At the r²SCAN level, ordered Hf1.5Zr0.5Pt (P4mm, #99) shows a free-carrier plasma energy without interband screening of 5.00 eV, a smallest principal value of unscreened ħω_p of 4.51 eV, a lowest plasmon energy of 12.91 eV, a total solar absorptance of an opaque surface of 40 %, a daylight transmittance of a 10 nm film of 19 % and a hyperbolic window width of 0.00 eV.

At the r²SCAN level, Ag4Au3Sn (Immm, #71) shows a free-carrier plasma energy without interband screening of 7.31 eV, a smallest principal value of unscreened ħω_p of 6.50 eV, a −ε′/ε″ (633 nm) of 2.1, a total solar absorptance of an opaque surface of 21 %, a daylight transmittance of a 10 nm film of 38 % and a hyperbolic window width of 0.00 eV.

According to r²SCAN, La2Ni3ZnSi4 (P-4m2, #115) has a free-carrier plasma energy without interband screening of 4.39 eV, a smallest principal value of unscreened ħω_p of 2.77 eV, a lowest plasmon energy of 15.30 eV, a total solar absorptance of an opaque surface of 46 %, a daylight transmittance of a 10 nm film of 32 % and a hyperbolic window width of 0.00 eV.

According to r²SCAN, FeRh2Pt (I-4m2, #119) has a free-carrier plasma energy without interband screening of 4.61 eV, a smallest principal value of unscreened ħω_p of 4.33 eV, a −ε′/ε″ (633 nm) of 0.40, a total solar absorptance of an opaque surface of 29 %, a daylight transmittance of a 10 nm film of 10 % and a hyperbolic window width of 0.00 eV.